DFT results

tetragonal vanadium trialuminide (I4/mmm, tetragonal), pair made of a missing Al atom and an interstitial O atom, Al vacancy on the 4d site, D0_22 structure
functional: PBEsol
remark: not checked against measurements; it's magnetic in only some functionals
defect formation energy relative to the lowest-energy O site at the Al-rich limit where a native defect becomes spontaneous: 3.11 eV
defect formation energy relative to the lowest-energy O site at the V-rich limit where a native defect becomes spontaneous: 0.72 eV
E_f − E_f,min for O sites at mid-range chemical potentials: 1.61 eV

hexagonal Al₅W (P6₃22, hexagonal), pair made of a missing W atom and an interstitial O atom
functional: r2SCAN
remark: not checked against measurements
defect formation energy relative to the lowest-energy O site at the Al-rich limit where a native defect becomes spontaneous: 0.67 eV
defect formation energy relative to the lowest-energy O site at the W-rich limit where a native defect becomes spontaneous: 3.33 eV
E_f − E_f,min for O sites at mid-range chemical potentials: 2.00 eV

cubic Al₂Ca (Fd3̄m, cubic), pair made of a missing Ca atom and an interstitial O atom
functional: PBEsol
remark: not checked against measurements
defect formation energy relative to the lowest-energy O site at the Al-rich limit where a native defect becomes spontaneous: 0.72 eV
defect formation energy relative to the lowest-energy O site at the Ca-rich limit where a native defect becomes spontaneous: 2.73 eV
E_f − E_f,min for O sites at mid-range chemical potentials: 1.73 eV

TiSi2 (Cmcm), interstitial O
functional: r2SCAN
remark: not checked against measurements
defect formation energy relative to the lowest-energy O site at the Ti-rich limit where a native defect becomes spontaneous: 1.07 eV
defect formation energy relative to the lowest-energy O site at the Si-rich limit where a native defect becomes spontaneous: 1.02 eV
E_f − E_f,min for O sites at mid-range chemical potentials: 0.46 eV